First-principles data

Au2CmBr5 (P-1) was studied in r2SCAN+rVV10, where its maximum local moment m$_{max}$ equals 6.77 μB, its μ_0M_s equals 0.00 T and its FM stabilisation energy against the most favourable competing order equals -2 meV per magnetic atom.
Within r2SCAN+U, NiHf2O5 (P21/c) is found to have a maximum local moment m$_{max}$ of 1.66 μB, a μ_0M_s of 0.00 T and a FM stabilisation energy against the most favourable competing order of -55 meV per magnetic atom.
TiMn$_{3}$RuP$_{4}$ (C2/m) was studied in r2SCAN+rVV10, where its maximum local moment m$_{max}$ equals 3.24 μB, its μ_0M_s equals 0.00 T, its Fermi-level spin polarization magnitude equals 0.00 % and its FM stabilisation energy against the most favourable competing order equals -29.7 meV per magnetic atom.
FeRu2 (Cmcm) was studied in r2SCAN, where its maximum local moment m$_{max}$ equals 2.75 μB, its μ_0M_s equals 0.00 T, its Fermi-level spin polarization magnitude equals 0.00 % and its FM stabilisation energy against the most favourable competing order equals -165 meV per magnetic atom.
FeNi2Au (Immm) was studied in r2SCAN (remark: the magnetic order is undecided), where its maximum local moment m$_{max}$ equals 3.19 μB, its μ_0M_s equals 1.02 T, its Fermi-level spin polarization magnitude equals 46 % and its FM stabilisation energy against the most favourable competing order equals 0.0 meV per magnetic atom.
CuCo$_{2}$FeO$_{5}$ (Cmcm) was studied in r2SCAN+U, where its maximum local moment m$_{max}$ equals 3.64 μB, its μ_0M_s equals 0.00 T and its FM stabilisation energy against the most favourable competing order equals -57 meV per magnetic atom.
Within r2SCAN, FeCoCu$_{2}$Be$_{3}$ (I4mm) (remark: the magnetic order is undecided) is found to have a maximum local moment m$_{max}$ of 2.39 μB, a μ_0M_s of 0.00 T, a Fermi-level spin polarization magnitude of 0.00 % and a FM stabilisation energy against the most favourable competing order of -2.1 meV per magnetic atom.
Within r2SCAN, CrAgIn$_{8}$ (Cmcm) is found to have a maximum local moment m$_{max}$ of 3.19 μB, a μ_0M_s of 0.00 T and a Fermi-level spin polarization magnitude of 0.00 %.